Relaxed structures from a DFT study of Zr on Au's site at the 1/2⟨110⟩ 60° dislocation in Au (Fm-3m)

They can include metastable forms and reference structures, such as a clean host or a free molecule. Learned potentials proposed many of the starting structures, and made any amorphous part.

The defect in the dipole's cell (Au629Zr), relaxed in PBEsol with the first 423 atoms held:
630
Lattice="43.9403 0 -0.7218 1.2405 28.2963 0.7132 0 0 8.6613" pbc="T T T"
Au 20.598 1.246 -0.286
Au 22.343 3.484 -0.265
Au 42.462 10.467 -0.264
Au 44.093 12.923 -0.321
Au 29.203 5.614 -0.243
Au 34.266 5.583 -0.192
Au 24.117 5.735 -0.234
Au 30.933 7.942 -0.177
Au 25.957 8.037 -0.189
Au 40.888 8.031 -0.162
Au 37.557 10.347 -0.157
Au 39.202 12.779 -0.186
Au 41.219 1.049 -0.068
Au 39.33 5.637 -0.109
Au 35.922 7.942 -0.146
Au 32.637 10.303 -0.128
Au 27.719 10.375 -0.126
Au 42.842 3.41 -0.025
Au 24.541 12.894 -0.036
Au 21.354 15.452 0.074
Au 19.93 20.302 0.224
Au 3.418 10.666 0.269
Au 1.867 8.208 0.388
Au 1.799 15.387 0.369
Au 20.11 27.293 0.397
Au 0.494 5.775 0.713
Au 44.384 24.811 0.692
Au 2.457 1.239 0.805
Au 4.097 3.591 0.917
Au 7.662 1.351 1.085
Au 18.012 1.334 1.193
Au 12.848 1.4 1.218
Au 19.751 3.582 1.217
Au 31.735 5.588 1.218
Au 26.666 5.664 1.198
Au 21.545 5.822 1.233
Au 5.761 5.899 1.224
Au 43.357 8.107 1.224
Au 40.011 10.398 1.245
Au 41.647 12.837 1.196
Au 43.294 15.285 1.17
Au 9.334 3.659 1.262
Au 14.542 3.7 1.284
Au 36.798 5.597 1.295
Au 16.305 5.97 1.303
Au 33.429 7.931 1.283
Au 28.44 7.978 1.257
Au 38.409 7.977 1.301
Au 23.492 8.119 1.263
Au 18.646 8.322 1.307
Au 30.175 10.324 1.317
Au 35.1 10.313 1.308
Au 25.274 10.454 1.323
Au 43.805 1.14 1.448
Au 40.27 3.332 1.357
Au 41.872 5.698 1.374
Au 11.007 5.981 1.366
Au 9.122 8.33 1.445
Au 13.89 8.419 1.369
Au 20.42 10.669 1.357
Au 15.572 10.831 1.417
Au 22.11 13.006 1.426
Au 10.721 10.801 1.496
Au 12.356 13.234 1.533
Au 17.24 13.196 1.471
Au 18.917 15.545 1.533
Au 4.005 22.616 1.545
Au 2.067 27.171 1.468
Au 5.866 10.718 1.619
Au 7.485 13.149 1.627
Au 9.132 15.587 1.625
Au 14.023 15.634 1.564
Au 20.619 17.889 1.6
Au 10.79 18.008 1.618
Au 15.715 18.008 1.606
Au 7.477 20.34 1.625
Au 12.456 20.394 1.639
Au 9.081 22.722 1.625
Au 5.604 24.982 1.56
Au 7.237 27.334 1.633
Au 4.296 8.295 1.67
Au 4.246 15.476 1.737
Au 5.88 17.917 1.686
Au 2.531 20.204 1.712
Au 17.445 20.357 1.665
Au 14.144 22.739 1.703
Au 19.211 22.674 1.725
Au 10.732 25.063 1.705
Au 0.971 10.565 1.813
Au 2.598 13.026 1.765
Au 0.98 17.745 1.847
Au 20.953 24.951 1.775
Au 15.841 25.058 1.786
Au 12.407 27.382 1.825
Au 17.54 27.356 1.858
Au 43.414 27.073 2.108
Au 1.488 3.501 2.22
Au 3.093 5.848 2.314
Au 5.052 1.319 2.366
Au 20.598 1.246 2.601
Au 10.262 1.38 2.627
Au 22.343 3.484 2.622
Au 6.723 3.623 2.591
Au 29.203 5.614 2.644
Au 42.462 10.467 2.623
Au 44.093 12.923 2.566
Au 44.024 20.101 2.555
Au 15.429 1.388 2.66
Au 11.938 3.695 2.737
Au 17.148 3.66 2.698
Au 34.266 5.583 2.695
Au 24.117 5.735 2.653
Au 18.942 5.908 2.709
Au 30.933 7.942 2.711
Au 35.922 7.942 2.741
Au 25.957 8.037 2.698
Au 40.888 8.031 2.725
Au 21.054 8.219 2.725
Au 37.557 10.347 2.73
Au 39.202 12.779 2.701
Au 41.219 1.049 2.819
Au 39.33 5.637 2.779
Au 8.383 5.939 2.796
Au 13.651 5.997 2.784
Au 11.514 8.386 2.846
Au 16.263 8.397 2.781
Au 32.637 10.303 2.759
Au 27.719 10.375 2.761
Au 22.843 10.556 2.78
Au 17.998 10.77 2.828
Au 42.842 3.41 2.863
Au 13.146 10.839 2.897
Au 24.541 12.894 2.851
Au 19.678 13.114 2.891
Au 14.798 13.238 2.943
Au 1.439 22.538 2.922
Au 3.031 24.902 2.941
Au 6.713 8.3 2.967
Au 8.297 10.752 2.992
Au 9.92 13.196 3.019
Au 21.354 15.452 2.961
Au 11.576 15.624 3.033
Au 16.472 15.608 2.99
Au 18.173 17.963 3.049
Au 6.548 22.679 3.028
Au 4.653 27.264 2.984
Au 5.044 13.1 3.134
Au 6.69 15.538 3.118
Au 8.333 17.971 3.086
Au 13.252 18.023 3.052
Au 4.998 20.283 3.091
Au 19.93 20.302 3.111
Au 9.963 20.378 3.069
Au 14.952 20.387 3.098
Au 11.613 22.74 3.112
Au 8.168 25.039 3.072
Au 3.418 10.666 3.156
Au 3.428 17.845 3.199
Au 16.676 22.719 3.165
Au 18.393 25.019 3.232
Au 13.289 25.069 3.204
Au 9.827 27.364 3.191
Au 1.867 8.208 3.275
Au 1.799 15.387 3.256
Au 20.11 27.293 3.284
Au 14.975 27.384 3.3
Au 0.494 5.775 3.6
Au 44.384 24.811 3.579
Au 2.457 1.239 3.692
Au 4.097 3.591 3.804
Au 7.662 1.351 3.972
Au 18.012 1.334 4.08
Au 12.848 1.4 4.105
Au 19.751 3.582 4.104
Au 9.334 3.659 4.149
Au 31.735 5.588 4.105
Au 26.666 5.664 4.085
Au 21.545 5.822 4.12
Au 5.761 5.899 4.111
Au 28.44 7.978 4.144
Au 43.357 8.107 4.111
Au 40.011 10.398 4.132
Au 41.647 12.837 4.083
Au 43.294 15.285 4.057
Au 40.27 3.332 4.244
Au 14.542 3.7 4.171
Au 36.798 5.597 4.182
Au 16.305 5.97 4.191
Au 33.429 7.931 4.17
Au 38.409 7.977 4.188
Au 23.492 8.119 4.15
Au 18.646 8.322 4.194
Au 30.175 10.324 4.204
Au 35.1 10.313 4.195
Au 25.274 10.454 4.21
Au 20.42 10.669 4.245
Au 43.805 1.14 4.335
Au 41.872 5.698 4.261
Au 11.007 5.981 4.253
Au 9.122 8.33 4.332
Au 13.89 8.419 4.257
Au 15.572 10.831 4.304
Au 22.11 13.006 4.313
Au 10.721 10.801 4.383
Au 12.356 13.234 4.42
Au 17.24 13.196 4.358
Au 18.917 15.545 4.42
Au 4.005 22.616 4.433
Au 5.604 24.982 4.447
Au 2.067 27.171 4.355
Au 5.866 10.718 4.506
Au 7.485 13.149 4.514
Au 9.132 15.587 4.512
Au 14.023 15.634 4.451
Au 20.619 17.889 4.487
Au 10.79 18.008 4.505
Au 15.715 18.008 4.493
Au 7.477 20.34 4.512
Au 12.456 20.394 4.526
Au 9.081 22.722 4.512
Au 7.237 27.334 4.52
Au 4.296 8.295 4.557
Au 4.246 15.476 4.624
Au 5.88 17.917 4.573
Au 2.531 20.204 4.599
Au 17.445 20.357 4.552
Au 14.144 22.739 4.59
Au 19.211 22.674 4.612
Au 10.732 25.063 4.592
Au 0.971 10.565 4.7
Au 2.598 13.026 4.652
Au 0.98 17.745 4.734
Au 20.953 24.951 4.662
Au 15.841 25.058 4.673
Au 12.407 27.382 4.712
Au 17.54 27.356 4.746
Au 43.414 27.073 4.996
Au 1.488 3.501 5.107
Au 3.093 5.848 5.201
Au 5.052 1.319 5.253
Au 44.024 20.101 5.442
Au 20.598 1.246 5.488
Au 10.262 1.38 5.514
Au 15.429 1.388 5.547
Au 22.343 3.484 5.51
Au 6.723 3.623 5.478
Au 29.203 5.614 5.531
Au 24.117 5.735 5.54
Au 42.462 10.467 5.51
Au 44.093 12.923 5.453
Au 11.938 3.695 5.624
Au 17.148 3.66 5.586
Au 34.266 5.583 5.582
Au 18.942 5.908 5.596
Au 30.933 7.942 5.598
Au 35.922 7.942 5.628
Au 25.957 8.037 5.586
Au 40.888 8.031 5.612
Au 21.054 8.219 5.612
Au 32.637 10.303 5.647
Au 37.557 10.347 5.617
Au 27.719 10.375 5.648
Au 39.202 12.779 5.588
Au 41.219 1.049 5.706
Au 39.33 5.637 5.666
Au 8.383 5.94 5.683
Au 13.651 5.997 5.671
Au 11.514 8.386 5.733
Au 16.263 8.397 5.668
Au 22.843 10.556 5.667
Au 17.998 10.77 5.715
Au 24.541 12.894 5.738
Au 42.842 3.41 5.75
Au 13.145 10.839 5.784
Au 19.678 13.114 5.778
Au 14.798 13.238 5.83
Au 21.354 15.452 5.848
Au 1.439 22.538 5.809
Au 3.031 24.902 5.828
Au 6.713 8.3 5.855
Au 8.297 10.752 5.879
Au 9.92 13.196 5.906
Au 11.576 15.624 5.92
Au 16.472 15.608 5.877
Au 13.252 18.023 5.939
Au 18.173 17.963 5.936
Au 6.548 22.679 5.916
Au 4.653 27.264 5.871
Au 3.418 10.666 6.043
Au 5.044 13.1 6.021
Au 6.69 15.538 6.005
Au 8.333 17.971 5.973
Au 4.998 20.283 5.978
Au 19.93 20.302 5.998
Au 9.963 20.378 5.956
Au 14.952 20.387 5.985
Au 11.613 22.74 5.999
Au 8.168 25.039 5.959
Au 1.799 15.387 6.143
Au 3.428 17.845 6.086
Au 16.676 22.719 6.052
Au 18.393 25.019 6.119
Au 13.289 25.069 6.091
Au 9.827 27.364 6.078
Au 1.867 8.208 6.162
Au 20.11 27.293 6.171
Au 14.975 27.384 6.187
Au 0.494 5.775 6.487
Au 44.384 24.811 6.466
Au 2.457 1.239 6.579
Au 4.097 3.591 6.692
Au 7.662 1.351 6.859
Au 43.294 15.285 6.944
Au 18.012 1.334 6.968
Au 12.848 1.4 6.992
Au 19.751 3.582 6.991
Au 9.334 3.659 7.037
Au 31.735 5.588 6.992
Au 26.666 5.664 6.973
Au 21.545 5.822 7.007
Au 5.761 5.899 6.998
Au 28.44 7.978 7.031
Au 23.492 8.119 7.038
Au 43.357 8.107 6.999
Au 40.011 10.398 7.019
Au 41.647 12.837 6.971
Au 40.27 3.332 7.131
Au 14.542 3.7 7.058
Au 36.798 5.597 7.069
Au 41.872 5.698 7.149
Au 11.007 5.981 7.14
Au 16.305 5.97 7.078
Au 33.429 7.931 7.057
Au 38.409 7.977 7.075
Au 18.646 8.322 7.081
Au 13.89 8.419 7.144
Au 30.175 10.324 7.091
Au 35.1 10.313 7.083
Au 25.274 10.454 7.098
Au 20.42 10.669 7.131
Au 43.805 1.14 7.223
Au 9.122 8.33 7.219
Au 15.572 10.831 7.191
Au 22.11 13.006 7.2
Au 17.24 13.196 7.245
Au 2.067 27.171 7.242
Au 10.721 10.801 7.27
Au 12.356 13.234 7.307
Au 18.917 15.545 7.307
Au 14.023 15.634 7.338
Au 4.005 22.616 7.32
Au 5.604 24.982 7.334
Au 4.296 8.295 7.444
Au 5.866 10.718 7.393
Au 7.485 13.149 7.402
Au 9.132 15.587 7.399
Au 20.619 17.889 7.374
Au 10.79 18.008 7.392
Au 15.715 18.008 7.38
Au 7.477 20.34 7.399
Au 12.456 20.394 7.413
Au 17.445 20.357 7.439
Au 9.081 22.722 7.399
Au 7.237 27.334 7.407
Au 2.598 13.026 7.539
Au 4.246 15.476 7.511
Au 5.88 17.917 7.461
Au 2.531 20.204 7.486
Au 14.144 22.739 7.477
Au 19.211 22.674 7.499
Au 20.953 24.951 7.549
Au 10.732 25.063 7.479
Au 0.971 10.565 7.586
Au 0.98 17.745 7.621
Au 15.841 25.058 7.56
Au 12.407 27.382 7.599
Au 17.54 27.356 7.633
Au 43.414 27.073 7.883
Au 1.488 3.502 7.994
Au 5.052 1.319 8.14
Au 3.093 5.848 8.088
Au 44.024 20.101 8.33
Au 10.262 1.38 8.401
Au 15.429 1.388 8.434
Au 6.723 3.623 8.365
Au 11.938 3.695 8.511
Au 17.148 3.66 8.472
Au 18.942 5.908 8.483
Au 21.054 8.219 8.499
Au 8.383 5.939 8.569
Au 13.651 5.997 8.558
Au 11.514 8.386 8.62
Au 16.263 8.397 8.555
Au 22.843 10.556 8.554
Au 17.998 10.77 8.602
Au 6.713 8.3 8.741
Au 13.146 10.839 8.671
Au 19.678 13.114 8.665
Au 14.798 13.238 8.717
Au 1.439 22.538 8.695
Au 3.031 24.902 8.715
Au 8.297 10.752 8.766
Au 9.92 13.196 8.793
Au 11.576 15.624 8.807
Au 16.472 15.608 8.764
Au 13.252 18.023 8.826
Au 18.173 17.963 8.823
Au 9.963 20.378 8.843
Au 6.548 22.679 8.802
Au 8.168 25.039 8.846
Au 4.653 27.264 8.757
Au 5.044 13.1 8.908
Au 6.69 15.538 8.892
Au 8.333 17.971 8.86
Au 4.998 20.283 8.865
Au 14.952 20.387 8.872
Au 11.613 22.74 8.886
Au 16.676 22.719 8.939
Au 3.428 17.845 8.973
Au 18.393 25.019 9.006
Au 13.289 25.069 8.977
Au 9.827 27.364 8.965
Au 14.975 27.384 9.074
Au 30.899 0.949 -0.374
Au 25.759 1.05 -0.357
Au 36.056 0.967 -0.273
Au 27.482 3.316 -0.308
Au 32.588 3.257 -0.281
Au 37.712 3.286 -0.154
Au 40.85 15.215 -0.2
Au 42.474 17.647 -0.218
Au 29.419 12.727 -0.065
Au 34.319 12.696 -0.104
Au 35.977 15.121 -0.088
Au 37.598 17.57 -0.06
Au 31.095 15.082 -0.016
Au 26.216 15.236 0.035
Au 32.752 17.466 0.03
Au 39.181 20.024 -0.029
Au 27.905 17.585 0.096
Au 23.054 17.79 0.144
Au 29.665 19.963 0.142
Au 34.353 19.952 0.088
Au 37.483 22.383 0.128
Au 24.84 20.127 0.199
Zr 32.207 22.274 0.152
Au 26.928 22.435 0.218
Au 33.908 24.615 0.191
Au 28.7 24.69 0.231
Au 21.758 22.606 0.272
Au 39.148 24.696 0.323
Au 23.526 24.861 0.303
Au 30.443 26.946 0.269
Au 35.618 26.949 0.296
Au 25.271 27.099 0.327
Au 40.817 26.999 0.545
Au 42.774 22.469 0.579
Au 33.47 0.942 1.097
Au 28.334 0.981 1.067
Au 23.181 1.143 1.119
Au 30.036 3.276 1.138
Au 35.144 3.26 1.214
Au 24.918 3.391 1.151
Au 38.636 0.985 1.282
Au 36.763 12.733 1.305
Au 38.411 15.171 1.305
Au 40.027 17.601 1.316
Au 41.596 20.023 1.274
Au 31.868 12.688 1.363
Au 26.974 12.796 1.392
Au 33.541 15.078 1.395
Au 35.177 17.518 1.429
Au 28.649 15.141 1.453
Au 23.785 15.341 1.499
Au 30.323 17.49 1.509
Au 36.766 19.992 1.481
Au 25.478 17.679 1.566
Au 32.012 19.866 1.594
Au 27.255 20.024 1.612
Au 34.831 22.344 1.576
Au 29.588 22.376 1.622
Au 31.338 24.622 1.636
Au 22.397 20.224 1.66
Au 40.114 22.42 1.687
Au 24.324 22.521 1.693
Au 36.539 24.663 1.657
Au 26.114 24.763 1.712
Au 33.026 26.931 1.709
Au 27.856 27.012 1.736
Au 38.208 26.971 1.832
Au 22.687 27.201 1.809
Au 41.773 24.728 1.986
Au 30.898 0.948 2.511
Au 25.759 1.052 2.529
Au 36.044 0.957 2.614
Au 27.479 3.326 2.575
Au 32.588 3.256 2.605
Au 37.707 3.28 2.733
Au 40.849 15.215 2.687
Au 42.472 17.647 2.669
Au 29.417 12.725 2.822
Au 34.32 12.689 2.78
Au 35.979 15.121 2.799
Au 37.597 17.571 2.826
Au 31.093 15.079 2.871
Au 26.216 15.233 2.921
Au 32.758 17.438 2.928
Au 39.178 20.023 2.855
Au 27.898 17.572 2.983
Au 23.053 17.79 3.03
Au 29.624 19.931 3.038
Au 34.396 19.913 2.985
Au 32.209 22.323 3.024
Au 37.497 22.383 3.016
Au 24.839 20.126 3.085
Au 26.916 22.436 3.103
Au 33.935 24.632 3.09
Au 28.713 24.687 3.116
Au 21.753 22.605 3.157
Au 39.151 24.698 3.211
Au 23.527 24.86 3.19
Au 35.608 26.939 3.184
Au 30.434 26.959 3.161
Au 25.269 27.099 3.214
Au 40.818 27.001 3.432
Au 42.78 22.469 3.466
Au 33.466 0.94 3.984
Au 28.322 1.003 3.954
Au 23.181 1.144 4.006
Au 30.037 3.273 4.025
Au 24.918 3.392 4.038
Au 35.143 3.259 4.101
Au 38.635 0.984 4.169
Au 31.868 12.687 4.25
Au 36.763 12.728 4.192
Au 38.411 15.171 4.191
Au 40.026 17.603 4.204
Au 41.595 20.024 4.159
Au 26.975 12.796 4.279
Au 28.651 15.141 4.342
Au 33.546 15.053 4.286
Au 35.182 17.508 4.322
Au 23.785 15.341 4.387
Au 30.326 17.489 4.395
Au 32.006 19.891 4.447
Au 36.784 19.993 4.378
Au 25.477 17.678 4.454
Au 27.244 20.028 4.505
Au 22.397 20.223 4.548
Au 34.874 22.337 4.457
Au 29.532 22.366 4.507
Au 31.31 24.633 4.532
Au 36.542 24.66 4.547
Au 40.123 22.421 4.573
Au 24.312 22.52 4.579
Au 26.113 24.763 4.598
Au 33.015 26.929 4.596
Au 27.854 27.016 4.621
Au 38.207 26.97 4.719
Au 22.685 27.201 4.695
Au 41.774 24.729 4.874
Au 30.898 0.947 5.4
Au 25.758 1.052 5.418
Au 36.045 0.957 5.501
Au 27.48 3.323 5.47
Au 32.587 3.256 5.492
Au 37.707 3.28 5.619
Au 40.849 15.215 5.574
Au 42.472 17.648 5.556
Au 29.417 12.725 5.71
Au 34.32 12.685 5.675
Au 35.98 15.119 5.685
Au 37.6 17.572 5.716
Au 39.183 20.025 5.748
Au 31.093 15.079 5.76
Au 26.216 15.233 5.809
Au 32.757 17.451 5.794
Au 27.899 17.573 5.871
Au 23.053 17.789 5.918
Au 29.625 19.93 5.914
Au 34.395 19.921 5.85
Au 32.193 22.326 5.936
Au 37.494 22.382 5.904
Au 24.841 20.128 5.974
Au 26.912 22.437 5.991
Au 21.755 22.606 6.048
Au 33.931 24.632 5.951
Au 28.713 24.691 6.001
Au 30.433 26.965 6.036
Au 39.148 24.697 6.097
Au 23.526 24.861 6.078
Au 35.608 26.94 6.07
Au 25.269 27.1 6.101
Au 40.818 26.999 6.319
Au 42.774 22.469 6.354
Au 28.333 0.98 6.842
Au 33.467 0.943 6.872
Au 23.182 1.143 6.893
Au 30.036 3.275 6.913
Au 24.918 3.391 6.925
Au 35.143 3.259 6.988
Au 41.598 20.023 7.049
Au 38.636 0.985 7.055
Au 31.868 12.687 7.137
Au 36.763 12.733 7.079
Au 38.411 15.172 7.079
Au 40.028 17.601 7.091
Au 26.975 12.795 7.167
Au 28.649 15.14 7.23
Au 33.54 15.078 7.17
Au 35.177 17.515 7.21
Au 23.785 15.341 7.274
Au 30.323 17.489 7.282
Au 25.479 17.68 7.342
Au 32.013 19.874 7.303
Au 36.767 19.994 7.272
Au 34.823 22.349 7.342
Au 27.255 20.027 7.398
Au 22.398 20.222 7.434
Au 29.581 22.385 7.39
Au 31.339 24.628 7.427
Au 36.535 24.663 7.436
Au 40.111 22.42 7.459
Au 24.323 22.521 7.467
Au 26.114 24.763 7.484
Au 33.026 26.932 7.485
Au 27.856 27.012 7.508
Au 38.209 26.97 7.605
Au 22.687 27.201 7.583
Au 41.771 24.727 7.761
